{"formula": "SrB4Se7", "sg": "Pmn21", "xc": "DFT-r2SCAN", "nearest-neighbour bond length d(B–Se) [Å]": 2.04, "nearest-neighbour bond length d(Sr–Se) [Å]": 3.26}
{"formula": "AuTi5Sb3", "sg": "P6_3/mcm", "xc": "DFT-r2SCAN", "formation energy per atom [eV per atom]": -0.57}
{"formula": "C24H32CdN4O14S2", "sg": "P-1", "xc": "r2SCAN+rVV10", "nearest-neighbour bond length d(H–O) [Å]": 0.97, "nearest-neighbour bond length d(N–H) [Å]": 1.02, "nearest-neighbour bond length d(H–C) [Å]": 1.08, "nearest-neighbour bond length d(C–O) [Å]": 1.24, "nearest-neighbour bond length d(N–C) [Å]": 1.33, "first-neighbor distance r(C–C) [Å]": 1.38}
{"formula": "VTi3C2Sb2", "sg": "P3m1", "xc": "DFT-r2SCAN", "wavelength at the reflectance minimum [nm]": 440, "reflectance at the dip [%]": 38}